When hafnium oxide (HfO₂) [P2₁/c] (baddeleyite-type, a < b < c setting, β = 100°, fully relaxed uniaxial tension in the [001] direction) is calculated with r2SCAN meta-GGA, the d(Hf–O) of the most stretched bond at tensile strain ε = 7.5% is 2.439 Å and the d(Hf–O) of the most stretched bond at tensile strain ε = 7.8% is 2.485 Å.